We ran r2SCAN on La5Rh2O12 (C2/m) and found that its m$_e$* (DOS) is 18 m_0, its effective conduction band density of states (300 K) is 1.9e+21 cm^-3, its energy offset of the next same-spin conduction band is 0.00 eV, its effective hole mass is 9.4 m_0, its hole density-of-states effective mass is 6.1 m_0 and its effective density of states at the valence band edge at room temperature is 3.7e+20 cm^-3.

We ran r2SCAN on BaAcPuO$_6$ (P$\bar{3}$1c, no. 163) and found that its m$_e$* (DOS) is 9.0 m_0, its effective conduction band density of states (300 K) is 6.8e+20 cm^-3, its energy offset of the next same-spin conduction band is 0.00 eV, its absolute energy difference between the majority- and minority-spin conduction band edges is 0.15 eV, its effective hole mass is 3.0 m_0 and its hole density-of-states effective mass is 4.6 m_0.

When Na$_6$MnF$_8$ (Fm$\bar{3}$m, no. 225) is calculated with r2SCAN+U, the m$_e$* (DOS) is 0.36 m_0, the effective conduction band density of states (300 K) is 5.5e+18 cm^-3, the energy offset of the next same-spin conduction band is 4.30 eV, the absolute energy difference between the majority- and minority-spin conduction band edges is 0.27 eV, the effective hole mass is 18 m_0 and the hole density-of-states effective mass is 19 m_0.

When Rb$_2$Na$_2$ThS$_4$ (C2/m, no. 12) is calculated with r2SCAN+rVV10, the m$_e$* (DOS) is 2.5 m_0, the effective conduction band density of states (300 K) is 9.7e+19 cm^-3, the energy of the next conduction band above the lowest one is 0.65 eV, the effective hole mass is 3.2 m_0, the hole density-of-states effective mass is 6.8 m_0 and the effective density of states at the valence band edge at room temperature is 4.5e+20 cm^-3.

When Fe2TeO6 (P42/mnm) is calculated with r2SCAN+U, the m$_e$* (DOS) is 4.5 m_0, the effective conduction band density of states (300 K) is 2.4e+20 cm^-3, the energy offset of the next same-spin conduction band is 0.00 eV, the effective hole mass is 2.0 m_0, the hole density-of-states effective mass is 1.9 m_0 and the effective density of states at the valence band edge at room temperature is 6.7e+19 cm^-3.

When C$_{10}$H$_{10}$F$_3$NO$_7$ (P$\bar{1}$, no. 2) is calculated with r2SCAN+rVV10, the m$_e$* (DOS) is 15 m_0, the effective conduction band density of states (300 K) is 1.4e+21 cm^-3, the energy of the next conduction band above the lowest one is 0.00 eV, the effective hole mass is 18 m_0, the hole density-of-states effective mass is 14 m_0 and the effective density of states at the valence band edge at room temperature is 1.3e+21 cm^-3.

When Sr$_2$EuPaO$_6$ (C2/m, no. 12) is calculated with r2SCAN, the m$_e$* (DOS) is 12 m_0, the effective conduction band density of states (300 K) is 1.1e+21 cm^-3, the energy offset of the next same-spin conduction band is 2.51 eV, the absolute energy difference between the majority- and minority-spin conduction band edges is 2.59 eV, the effective hole mass is 2.5 m_0 and the hole density-of-states effective mass is 1.4 m_0.

We ran r2SCAN on Fr$_3$Ca$_2$H$_7$ (I4/mmm, no. 139) and found that its m$_e$* (DOS) is 1.9 m_0, its effective conduction band density of states (300 K) is 6.7e+19 cm^-3, its energy of the next conduction band above the lowest one is 0.45 eV, its effective hole mass is 1.2 m_0, its hole density-of-states effective mass is 2.8 m_0 and its effective density of states at the valence band edge at room temperature is 1.2e+20 cm^-3.

We ran r2SCAN on LaYS$_3$ (P2$_1$/m, no. 11) and found that its m$_e$* (DOS) is 0.50 m_0, its effective conduction band density of states (300 K) is 9e+18 cm^-3, its energy of the next conduction band above the lowest one is 0.15 eV, its effective hole mass is 0.83 m_0, its hole density-of-states effective mass is 0.81 m_0 and its effective density of states at the valence band edge at room temperature is 1.8e+19 cm^-3.

When Cs$_3$Ca$_2$MgCl$_9$ (P$\bar{3}$m1, no. 164) is calculated with r2SCAN+rVV10, the m$_e$* (DOS) is 1.2 m_0, the effective conduction band density of states (300 K) is 3.1e+19 cm^-3, the energy of the next conduction band above the lowest one is 0.01 eV, the effective hole mass is 2.3 m_0, the hole density-of-states effective mass is 8.4 m_0 and the effective density of states at the valence band edge at room temperature is 6.1e+20 cm^-3.

When UNd2Rb2S6 (C2/m, monoclinic) is calculated with r2SCAN+rVV10, the m$_e$* (DOS) is 4.6 m_0, the effective conduction band density of states (300 K) is 2.5e+20 cm^-3, the energy offset of the next same-spin conduction band is 0.23 eV, the effective hole mass is 20 m_0, the hole density-of-states effective mass is 9.8 m_0 and the effective density of states at the valence band edge at room temperature is 7.7e+20 cm^-3.

When Ca2CrO4 (Pna21) is calculated with r2SCAN+U, the m$_e$* (DOS) is 9.9 m_0, the effective conduction band density of states (300 K) is 7.8e+20 cm^-3, the energy offset of the next same-spin conduction band is 0.00 eV, the absolute energy difference between the majority- and minority-spin conduction band edges is 0.21 eV, the effective hole mass is 14 m_0 and the hole density-of-states effective mass is 8.9 m_0.

We ran r2SCAN+rVV10 on LiIn$_5$Cl$_6$ (C2/m, no. 12) and found that its m$_e$* (DOS) is 0.50 m_0, its effective conduction band density of states (300 K) is 8.9e+18 cm^-3, its energy of the next conduction band above the lowest one is 1.53 eV, its effective hole mass is 0.49 m_0, its hole density-of-states effective mass is 0.89 m_0 and its effective density of states at the valence band edge at room temperature is 2.1e+19 cm^-3.

We ran r2SCAN on KIrF$_5$ (C2/c, no. 15) and found that its m$_e$* (DOS) is 41 m_0, its effective conduction band density of states (300 K) is 6.7e+21 cm^-3, its energy offset of the next same-spin conduction band is 0.00 eV, its effective hole mass is 5.4 m_0, its hole density-of-states effective mass is 12 m_0 and its effective density of states at the valence band edge at room temperature is 1.1e+21 cm^-3.

We ran r2SCAN on Ca$_2$AgO$_3$ (C2/m, no. 12) and found that its m$_e$* (DOS) is 2.9 m_0, its effective conduction band density of states (300 K) is 1.2e+20 cm^-3, its energy offset of the next same-spin conduction band is 3.44 eV, its effective hole mass is 0.50 m_0, its hole density-of-states effective mass is 2.9 m_0 and its effective density of states at the valence band edge at room temperature is 1.3e+20 cm^-3.

When CaCoF$_4$ (I4/mcm, no. 140) is calculated with r2SCAN+U, the m$_e$* (DOS) is 2.5 m_0, the effective conduction band density of states (300 K) is 9.7e+19 cm^-3, the energy offset of the next same-spin conduction band is 0.17 eV, the effective hole mass is 27 m_0, the hole density-of-states effective mass is 18 m_0 and the effective density of states at the valence band edge at room temperature is 2e+21 cm^-3.

We ran r2SCAN+rVV10 on NaAcS2 (I41/amd) and found that its m$_e$* (DOS) is 1.4 m_0, its effective conduction band density of states (300 K) is 4.2e+19 cm^-3, its energy of the next conduction band above the lowest one is 0.00 eV, its effective hole mass is 1.6 m_0, its hole density-of-states effective mass is 4.3 m_0 and its effective density of states at the valence band edge at room temperature is 2.3e+20 cm^-3.

When (NH$_4$)$_3$Ga$_2$(PO$_4$)$_3$ (C2/c, no. 15) is calculated with r2SCAN, the m$_e$* (DOS) is 0.48 m_0, the effective conduction band density of states (300 K) is 8.4e+18 cm^-3, the energy of the next conduction band above the lowest one is 1.60 eV, the effective hole mass is 4.3 m_0, the hole density-of-states effective mass is 4.7 m_0 and the effective density of states at the valence band edge at room temperature is 2.5e+20 cm^-3.

When RbMnP$_3$O$_9$ (Pnma, no. 62) is calculated with r2SCAN+U, the m$_e$* (DOS) is 0.54 m_0, the effective conduction band density of states (300 K) is 9.9e+18 cm^-3, the energy offset of the next same-spin conduction band is 0.85 eV, the hole density-of-states effective mass is 20 m_0, the effective density of states at the valence band edge at room temperature is 2.3e+21 cm^-3 and the energy separation to the next valence band of the same spin is 0.00 eV.

When Yb$_3$P$_6$O$_6$N$_8$ (P$\bar{3}$, no. 147) is calculated with r2SCAN, the m$_e$* (DOS) is 0.62 m_0, the effective conduction band density of states (300 K) is 1.2e+19 cm^-3, the energy of the next conduction band above the lowest one is 1.02 eV, the hole density-of-states effective mass is 37 m_0, the effective density of states at the valence band edge at room temperature is 5.7e+21 cm^-3 and the splitting of the top two valence bands is 0.03 eV.

When Cs(O2)4 (Immm) is calculated with r2SCAN+rVV10, the m$_e$* (DOS) is 6.3 m_0, the effective conduction band density of states (300 K) is 4e+20 cm^-3, the energy offset of the next same-spin conduction band is 0.02 eV, the effective hole mass is 13 m_0, the hole density-of-states effective mass is 10 m_0 and the effective density of states at the valence band edge at room temperature is 8e+20 cm^-3.

When CsCaAsO$_4$ (P2$_1$/m, no. 11) is calculated with r2SCAN, the m$_e$* (DOS) is 0.48 m_0, the effective conduction band density of states (300 K) is 8.2e+18 cm^-3, the energy of the next conduction band above the lowest one is 1.55 eV, the effective hole mass is 6.2 m_0, the hole density-of-states effective mass is 8.6 m_0 and the effective density of states at the valence band edge at room temperature is 6.3e+20 cm^-3.

When CsCu3TiSe4 (P21/m) is calculated with r2SCAN+rVV10, the m$_e$* (DOS) is 6.5 m_0, the effective conduction band density of states (300 K) is 4.1e+20 cm^-3, the energy of the next conduction band above the lowest one is 0.00 eV, the effective hole mass is 0.90 m_0, the hole density-of-states effective mass is 1.9 m_0 and the effective density of states at the valence band edge at room temperature is 6.4e+19 cm^-3.

We ran r2SCAN+U on LiWSb2O8 (Cmmm) and found that its m$_e$* (DOS) is 0.42 m_0, its effective conduction band density of states (300 K) is 6.8e+18 cm^-3, its energy offset of the next same-spin conduction band is 0.88 eV, its effective hole mass is 3.5 m_0, its hole density-of-states effective mass is 5.7 m_0 and its effective density of states at the valence band edge at room temperature is 3.4e+20 cm^-3.